DFT results

## Zr2MnS4 in Fd-3m, spins alternating (001) planes
SCAN+rVV10 results
magnetic moment: 0.00 μB/atom

## VMoS2Se2 in R3m, No. 160, under biaxial strain of -2.4% in the (0001) plane
rev-vdW-DF2 results
DOS within ~0.2 eV of E_F: 0.309 states/eV per atom
electron spin polarization in an energy window around E_F: -17.99 %
largest single-site spin moment (m_max): 0.649 μ_B
total energy per atom referenced to zero strain: 15.40 meV atom⁻¹
half-trace of the in-plane stress tensor (compression negative): -5.581 GPa

## CSe2 in P42/mnm, No. 136, at 1 GPa
r2SCAN+D3(BJ) results
remark: doubtful
electron band mass: 0.81 m₀

## Cd4Hg3S6Se in R3m, No. 160
HSE results
theoretical minimum direct energy gap: 0.937 eV